Calculated properties

When K3OCl (space group Pnma) is calculated with r²SCAN+rVV10 shifted to the HSE06 gap, the index of refraction along a at a wavelength of 589 nm is 1.67, the refractive index at 589 nm for light polarized along b is 1.66 and the RI at 589 nm (along c) is 1.66.
When monoclinic LaGeN2 (space group C2/c) is calculated with r²SCAN shifted to the HSE06 gap, the refractive index at 589 nm for light polarized along b is 2.76, the index of refraction at 589 nm along a principal axis tilted 5° from a is 2.85 and the refractive index n for 589 nm light polarised almost normal to the a–b plane is 3.00.
When triclinic K3Gd(C2O4)3·3H2O (space group P-1) is calculated with r²SCAN+rVV10 shifted to the HSE06 gap, the n(589 nm) at 36° from c is 1.54, the index of refraction at 589 nm along a principal axis tilted 42° from a is 1.59 and the refractive index n at 32° from [010] (λ = 589 nm) is 1.68.
When triclinic C13H17NO3 (space group P-1) is calculated with r²SCAN+rVV10 shifted to the HSE06 gap, the refractive index n at 25° from [010] (λ = 589 nm) is 1.56, the index of refraction at 589 nm along a principal axis tilted 30° from a is 1.78 and the n(589 nm) at 51° from c is 2.00.
We ran r²SCAN+rVV10 shifted to the HSE06 gap on monoclinic LaGaSe2 (space group Cm) and found that its RI (λ = 589 nm, ⊥ ab plane) is 4.06, its refractive index at 589 nm for light polarized along b is 4.44 and its index of refraction along a at a wavelength of 589 nm is 4.45.
When orthorhombic FrCeZnTe3 (space group Cmcm) is calculated with r²SCAN+rVV10 shifted to the HSE06 gap, the index of refraction along a at a wavelength of 589 nm is 2.55, the refractive index at 589 nm for light polarized along b is 2.39 and the RI at 589 nm (along c) is 2.56.
When Sr6YAl(BO3)6 (space group R-3) is calculated with r²SCAN shifted to the HSE06 gap, the no(589 nm) is 1.72 and the RI at 589 nm (along c) is 1.73.
We ran r²SCAN shifted to the HSE06 gap on monoclinic Na3In2RhO6 (space group C2/m) and found that its RI (λ = 589 nm, ⊥ ab plane) is 1.94, its index of refraction along a at a wavelength of 589 nm is 2.10 and its refractive index at 589 nm for light polarized along b is 2.10.
When monoclinic Au3O2(CO3)2 (space group P2_1/c) is calculated with r²SCAN shifted to the HSE06 gap, the index of refraction at 589 nm along a principal axis tilted 41° from a is 0.78, the refractive index at 589 nm for light polarized along b is 1.55 and the n(589 nm) at 40° from c is 2.12.
When tetragonal Sr3BN3 (space group P4/mmm) is calculated with r²SCAN shifted to the HSE06 gap, the no(589 nm) is 2.21 and the RI at 589 nm (along c) is 3.02.
When C15H18N2O3 (space group P-1) is calculated with r²SCAN+rVV10 shifted to the HSE06 gap, the refractive index n at 21° from [010] (λ = 589 nm) is 1.61, the n(589 nm) at 51° from c is 1.87 and the n(589 nm) at 44° from c is 2.01.
When monoclinic C2H6N4NaO4P (space group C2/c) is calculated with r²SCAN+rVV10 shifted to the HSE06 gap, the index of refraction at 589 nm along a principal axis tilted 5° from a is 1.59, the refractive index at 589 nm for light polarized along b is 1.60 and the refractive index n for 589 nm light polarised almost normal to the a–b plane is 1.68.